First-principles data

Q: What does r2SCAN shifted to the HSE06 gap give for Ca$_{11}$Fe$_2$N$_{10}$ (space group Cm, #8)?
A: The n$_∞$ is 2.33, the optical dielectric constant is 5.45, the refractive index n (λ = 589 nm) is 2.69, the double refraction at long wavelengths is 0.203, the birefringence at a wavelength of 589 nm is 0.353 and the lowest photon energy with direct absorption coefficient α$_{dir}$ ≥ 1 μm⁻¹ is 2.09 eV.

Q: What does r²SCAN give for Hf$_2$Co$_2$Ir$_2$InAl (space group P$\bar{4}$m2, #115)?
A: The bulk modulus K is 190 GPa.

Q: What does r²SCAN give for Mg2RhPt3Si4 (space group P-4m2)?
A: The absorptive part of the interband relative permittivity at 0.5 eV is 70, the absorptive part of the interband relative permittivity at 0.75 eV is 39, the absorptive part of the interband relative permittivity at 1 eV is 34, the absorptive part of the interband relative permittivity at 1.25 eV is 25, the absorptive part of the interband relative permittivity at 1.5 eV is 23 and the absorptive part of the interband relative permittivity at 2 eV is 19.

Task: estimate the r²SCAN result for MgAgAu2Zn (space group P21/m).
Answer: bulk modulus K 103 GPa

Q: What does r²SCAN give for BaIn$_2$Ge$_2$ (space group P$\bar{3}$m1, #164)?
A: The reflectance trough wavelength is 580 nm and the R at the reflectance dip is 46 %.

Q: What does r²SCAN give for Ba$_2$RhPd$_3$In$_4$ (space group P$\bar{4}$m2, #115)?
A: The atomic volume is 24 Å^3/atom.

Task: estimate the HSE06 result for Rb$_2$MnTiS$_4$ (space group Fddd, #70).
Answer: theoretical lowest direct bandgap 2.69 eV

Task: estimate the r2SCAN+rVV10 shifted to the HSE06 gap result for C$_{10}$H$_{14}$BrN$_3$O$_2$ (space group Cc, #9).
Answer: n$_∞$ 1.80, optical dielectric constant 3.25, refractive index n (λ = 589 nm) 1.87, double refraction at long wavelengths 0.458, birefringence at a wavelength of 589 nm 0.556 and Abbe number V$_d$ 14